Simulation summary

Calculations on alpha-Si3N4 [No. 159] (-1.2% biaxial strain in the (0001) plane) with GFN1-xTB (tight binding) yield a strain energy E_s of 3.639 meV atom⁻¹ and an average in-plane stress (tensile positive) of -4.265 GPa. Calculations on Sc3GaN4 [No. 166] (-1.2% biaxial strain in the (0001) plane) with GGA-PBE yield a strain energy E_s of 4.742 meV atom⁻¹ and an average in-plane stress (tensile positive) of -5.914 GPa.